formula, space group, case, theory, remark, result
SnPtTe4, P2/m, -, PBE+D3(BJ), -, shortest distance from Sn to its first shell of neighbours 2.962 Å; longest distance from Sn to its first shell of neighbours 2.990 Å
monoclinic Ge8 Si3 Sn3, "Cm, No. 8", -, DFT-PBE, -, shortest distance from Sn to its first shell of neighbours 2.589 Å; longest distance from Sn to its first shell of neighbours 2.800 Å
monoclinic Na6 S7 Sn2, "C2/c, No. 15", -, DFT-PBE, -, shortest distance from Sn to its first shell of neighbours 2.390 Å; longest distance from Sn to its first shell of neighbours 2.466 Å
monoclinic Ag3 Cu3 Sn2, "Pm, No. 6", -, DFT-PBE, -, shortest distance from Sn to its first shell of neighbours 2.786 Å; longest distance from Sn to its first shell of neighbours 3.091 Å
monoclinic Cd1 O3 Sn1, "C2/m, No. 12", -, DFT-r2SCAN, -, shortest distance from Sn to its first shell of neighbours 1.998 Å; longest distance from Sn to its first shell of neighbours 2.123 Å
monoclinic Ca2 O6 Sn1 Te1, "C2/m, No. 12", -, DFT-PBE, -, shortest distance from Sn to its first shell of neighbours 2.093 Å; longest distance from Sn to its first shell of neighbours 2.134 Å
monoclinic ordered PbSnS1.5Se0.5, "Pm, No. 6", -, DFT-PBEsol, -, shortest distance from Sn to its first shell of neighbours 2.798 Å; longest distance from Sn to its first shell of neighbours 3.014 Å
monoclinic Ge1 Si8 Sn3, "Cm, No. 8", -, DFT-PBEsol, -, shortest distance from Sn to its first shell of neighbours 2.543 Å; longest distance from Sn to its first shell of neighbours 2.616 Å
monoclinic ordered Sn0.25Si0.25Ge0.5, "Cm, No. 8", -, DFT (LDA), -, shortest distance from Sn to its first shell of neighbours 2.567 Å; longest distance from Sn to its first shell of neighbours 2.622 Å
Sn2GeSi, Pm, -, DFT-PBE, -, shortest distance from Sn to its first shell of neighbours 2.616 Å; longest distance from Sn to its first shell of neighbours 2.893 Å
Ni3Sn2Sb2, C2/m, -, DFT-PBE, -, shortest distance from Sn to its first shell of neighbours 2.647 Å; longest distance from Sn to its first shell of neighbours 2.973 Å
monoclinic Ge2 Se3 Sn1, "C2/m, No. 12", -, DFT-PBE, -, shortest distance from Sn to its first shell of neighbours 2.912 Å; longest distance from Sn to its first shell of neighbours 3.050 Å
monoclinic Ag3 Cu1 In2 Sn2, "Pm, No. 6", -, DFT-PBE, -, shortest distance from Sn to its first shell of neighbours 2.767 Å; longest distance from Sn to its first shell of neighbours 3.739 Å
monoclinic Cd1 Ge2 O7 Sn1, "C2, No. 5", -, DFT-r2SCAN, -, shortest distance from Sn to its first shell of neighbours 2.041 Å; longest distance from Sn to its first shell of neighbours 2.089 Å
monoclinic Pt1 S4 Sn1, "C2/m, No. 12", -, PBE+D3(BJ), -, shortest distance from Sn to its first shell of neighbours 2.558 Å; longest distance from Sn to its first shell of neighbours 2.580 Å
monoclinic ordered Si0.5Ge0.375Sn0.125, "Pm, No. 6", -, DFT-PBE, -, shortest distance from Sn to its first shell of neighbours 2.582 Å; longest distance from Sn to its first shell of neighbours 2.643 Å
monoclinic ordered Sn0.5Ge0.5Sb2Te4, "Cm, No. 8", -, DFT-PBE, -, shortest distance from Sn to its first shell of neighbours 2.908 Å; longest distance from Sn to its first shell of neighbours 3.522 Å
monoclinic ordered Sn0.25Ge0.75O2, "C2/m, No. 12", -, DFT (LDA), -, shortest distance from Sn to its first shell of neighbours 2.011 Å; longest distance from Sn to its first shell of neighbours 2.023 Å
monoclinic Re2 Sn1 Te8 W1, "Pm, No. 6", -, PBE+D3(BJ), -, shortest distance from Sn to its first shell of neighbours 2.863 Å; longest distance from Sn to its first shell of neighbours 3.486 Å
hexagonal Sb4 Sn3, "P6_3/m, No. 176", at 4.5 GPa, DFT-PBEsol, doubtful, shortest distance from Sn to its first shell of neighbours 3.148 Å
ZnSnAl4O8, C2/m, -, DFT-PBEsol, -, shortest distance from Sn to its first shell of neighbours 2.277 Å; longest distance from Sn to its first shell of neighbours 2.285 Å